DFT results

We ran vdW-DF3-opt2 on AlB2N3 [P63/m] and found that its reciprocal of the direction-averaged inverse hole effective mass is 1.213 mₑ. We ran AM05 on Ge1 Ta8 [I4/mmm] and found that its theoretical bandgap energy is 0.00 eV. We ran rVV10 on MoTi2SnS8 [P3m1] and found that its heat of formation is -0.97 eV per atom. We ran HSE on Pt2Zn4GaSi [P-6m2] (remark: doubtful: it includes the strain energy of another functional's geometry) and found that its heat of formation is -0.50 eV per atom.